Formula  Symmetry  System  Functional  Remark  Result
perovskite CaTiO3 with 3 Hf for Ti in 8 formula units  -  one quasi-random cell, stress-free, space group P1, pseudocubic axes a ≤ b ≤ c  DFT (LDA)  the same calculation in PBEsol on the r2SCAN+rVV10 structure missed its lab check  optical permittivity along a 5.42; optical permittivity along b 5.45; optical permittivity along c 5.42
MoSi2(10-11) surface reaction SiH2Br2* → SiHBr2* + H* (hexagonal crystal structure, Si-terminated slab)  -  -  rev-vdW-DF2  this method missed its lab check; the saddle is mainly another motion than the bond's breaking; further bonds break past the saddle  activation barrier from the adsorbed reactant 0.22 eV; energy of the transition state relative to the gas-phase reactant -0.26 eV
hcp Re (11-26)[1-100] symmetric tilt grain boundary  -  -  DFT-r2SCAN  not checked against measurements  work of separation 5.56 J/m²
Ge(100)-(2×1), with one H on each dimer atom  -  reaction Ge-H* + SiH2Cl2 → Ge-SiH2Cl* + HCl, 1.28 nm² cell  HSE06-D3(BJ)//r2SCAN+rVV10  r2SCAN+rVV10 missed its lab check on barriers  activation barrier (from the adsorbed state) 1.69 eV; transition-state energy (relative to the separated reactants) 1.25 eV
substitutional Cl at the O site in a-InGaZnO with In:Ga:Zn = 1:4:1  -  O site originally coordinated by three Ga at 1.88, 1.89 and 2.00 Å, Fermi level at the CBM, relative to ½Cl2 and ½O2  HISS  a learned potential made the glass; not checked against measurements; one site in one model; may include the glass's own relaxation; the ion has left its site, so it's more like an interstitial near a neutral vacancy; includes a lasting rearrangement of the glass  formation energy (charge -1) 3.41 eV
the gas-phase reaction BMe2 → BMe + Me  -  -  a collision-limit estimate on PBE0-D3(BJ)  not checked against measurements  log10 of an upper bound on the high-pressure rate constant in s⁻¹ (200 °C) -20.7; log10 of an upper bound on the high-pressure rate constant in s⁻¹ (300 °C) -14.1; log10 of an upper bound on the high-pressure rate constant in s⁻¹ (400 °C) -9.5
reaction CH* → C* + H* on Ru/Si-terminated CsCl-type RuSi(110)  -  -  r2SCAN+rVV10//rev-vdW-DF2  not checked against measurements  reaction energy (each species adsorbed separately) 0.34 eV
amorphous indium gallium zinc oxide with an atomic ratio of In:Ga:Zn = 1:1:2  -  In atom (bonded to 5 O; 2.47 Å from the defect) at an O vacancy (charge 0; the missing O was bonded to 2 In and 2 Zn; nearest metals Zn at 1.7 Å, In at 1.8 Å, In at 2.5 Å, Zn at 2.6 Å and Zn at 3.5 Å)  DFT-r2SCAN  such values missed their lab check, which had only other elements; a learned potential made the glass  quadrupole coupling C_Q of ¹¹⁵In 215 MHz; field-gradient asymmetry η 0.30
gas-phase dissociative electron attachment e⁻ + pyrrolidine → C4H8N (SMILES [CH]1CCCN1) + H⁻  -  -  r2SCAN-D4//ωB97X-D3(BJ)  not checked against measurements  thermochemical threshold energy at 0 K 2.90 eV
SrAuSi3  I4mm  r2SCAN structure  r2SCAN + Boltzmann transport with a constant mean free path  this method missed its lab check; so anisotropic that a polycrystal's value can lie far from the mean  ordinary weak-field Hall coefficient at 295 K (negative if electron-like) (field along a) 8.17 ×10⁻¹⁰ m³/C; ordinary weak-field Hall coefficient at 295 K (negative if electron-like) (field along c) 7.16 ×10⁻¹⁰ m³/C; ordinary weak-field Hall coefficient at 295 K (negative if electron-like) (averaged over directions) 7.83 ×10⁻¹⁰ m³/C
single nickel solute atom on a substitutional site 4.6 Å below the (10-10) surface of ruthenium  -  -  rev-vdW-DF2  -  height of Ni above the clean surface's top atoms -4.61 Å; displacement of Ni from the lattice site 0.02 Å; distance from Ni to the nearest Ru 2.63 Å; Bader charge of Ni 0.00 e; largest displacement of a host atom 0.05 Å
O2* → 2 O* on O-precovered Ir(111) (9.7 O/nm²)  -  A = 1.03 nm²  rev-vdW-DF2  not checked against measurements; the layer rearranges into a higher form than its reference, and a lower one may exist; the search may have missed a lower arrangement of the layer  reaction energy (each species adsorbed separately) -1.13 eV
fluorinated monoclinic HfO2(-111), with 18.3 F per nm²  -  ligand transfer F* + Si(CH3)4 → CH3* + SiF(CH3)3, which hands CH3 to a top Hf atom (originally bonded to 5 F and 3 O), 1.31 nm² cell  r2SCAN+rVV10  not checked against measurements; the starting site has a lower form; the surface is metastable, as it has a lower form  adsorption energy before reaction (negative if bound) -0.41 eV; reaction energy (from the separated reactants to the separated products, in the surface's lowest form found) 0.71 eV
hydroxylated α-cristobalite SiO2(101) (single silanols, 4.9 OH/nm²)  -  gain peak (mostly the Si-O stretch of O bonded to two Si) in the infrared difference spectrum (after less before, reacting groups only, field normal to the surface, 20 cm-1 line width) of the step O-H* + SiH3(NiPr2) → O-SiH3* + HNiPr2, simulation cell of 1.6 nm²  r2SCAN+rVV10  such values missed their lab check in r2SCAN+rVV10; the product may have lower forms  harmonic wavenumber 1153 cm-1
an adlayer of Cp on N/Ti-terminated TiN(100)  -  1.07 nm² cell  rev-vdW-DF2  a forced packing, past saturation  work function (4.7 per nm²) 4.88 eV; mean Bader charge per adsorbate (4.7 per nm²) -0.47 e; work function (5.6 per nm²) 4.53 eV; mean Bader charge per adsorbate (5.6 per nm²) -0.37 e
AlN in the flat-layer P6_3/mmc-type hexagonal structure (planarity imposed), with Zn on 16.7% and Zr on 16.7% of cation sites  -  zero external stress, random alloy modelled by one Al32Zn8Zr8N48 SQS  DFT-r2SCAN  not checked against measurements  energy relative to the wurtzite phase 177.4 meV per formula unit
(Al_Hf, V_O) defect pair at the 180° domain wall parallel to (010) in the polar orthorhombic Pca2₁ phase of Hf0.5Zr0.5O2  -  wall migration path with O inside its original cation tetrahedron, cation layers stacked alternately along c, same tetragonal pattern and aligned polar layers across the wall, defect (q = +1) on nonpolar parent sites (0, 0, 0) and (-0.25, -0.25, -0.25), O site of coordination number 3, one defect for every 53 Å² of wall  HSE06 on r2SCAN+rVV10 geometries  not checked against measurements; the defect partly reverses its neighbours; the wall slides freely from some places; only estimated from the clean wall's barrier; uncorrected for its images' field, which can attract the wall  highest overall climb for the wall to pass the defect (easier direction) 0.956 eV; highest overall climb for the wall to pass the defect (harder direction) 1.531 eV
interstitial O at the asymmetric 52.2° grain boundary (3 -4 0)/(2 -11 10) (Σ75) in CsCl-type RuAl  -  site ranked 2 of 127 from the most stable by a learned potential, 0.75 solute atoms per nm²  DFT-PBEsol  not checked against measurements; it moved off that site as it relaxed  segregation energy from its most stable site in bulk RuAl (negative if bound) -1.89 eV
metal-insulator-metal stack (amorphous HfO2, TiN(001) electrodes, O excess of 5.2 atoms/nm²)  -  N atom (bonded to 6 Ti at 2.11 to 2.14 Å; 3.5 Å from the defect's centre; 4.3 Å into the electrode from the electrode's outer plane) at interstitial H (3.2 Å into the electrode from the electrode's outer plane) in a stack  LAK ΔSCF on r2SCAN geometries  atoms' shifts narrowly missed their lab check; one small model of the interface; the stack has a lower, rebuilt form  core-level N 1s binding-energy shift (relative to the same atom without the defect) -0.05 eV
amorphous InGaZnO4 with 6.9 OH per nm²  -  C atom (bonded to H, 2 C and Hf; one of 5 alike) of intact adsorbed HfCp(NMe2)3, coverage 0.86 per nm²  PBEsol ΔSCF on r2SCAN+rVV10 geometries  its lab check passed, but had no case like this; one small patch, and a learned potential made the glass; the surface is metastable, as it has a lower form  core-level C 1s binding energy (from the vacuum level of the adsorbate-free surface, calibrated to one measured line) 289.50 eV
the gas-phase dissociation TiCl3(OEt) → TiCl3 + OEt  -  -  PBE0-D3(BJ)//ωB97X-D3(BJ)  not checked against measurements; a structure keeps a stray imaginary mode  bond dissociation energy at 0 K 3.89 eV
β-phase Si3N4 (0001) surface functionalized with OH at 6.0 groups/nm² and NH at 6.0 groups/nm²  -  etch step (*N)SiF3 + HF(g) + H2O(g) → *NH + H2O(g) + SiF4(g) (HF breaking the last Si-N back bond, with H2O as the proton's relay; once the site has reacted with 2 HF), in-plane cell area of 1.50 nm²  rev-vdW-DF2//r2SCAN+rVV10  not checked against measurements; the surface is metastable, as it has a lower form  co-adsorption energy of both molecules before reaction (negative if bound) -1.19 eV; reaction energy (from the separated reactants to the separated products) -0.83 eV; reaction energy (from the separated reactants to the adsorbed products, before desorption) -1.64 eV; desorption energy of both gaseous products 0.81 eV
gas-phase dissociative ionization e⁻ + MoCp2(NH2)2 → MoCp(NH2)2 + Cp⁺ + 2 e⁻  -  -  ωB97M-V//ωB97X-D3(BJ)  not checked against measurements; a ground state's spin is unsure  thermochemical threshold energy at 0 K 10.63 eV
the reaction (Cp)* → CHCHCHCHCH* on Ni/Si-terminated NiSi(010) (axes b < a < c)  -  -  RPBE//rev-vdW-DF2  not checked against measurements; the surface itself rearranges  reaction energy (each species adsorbed separately) 0.48 eV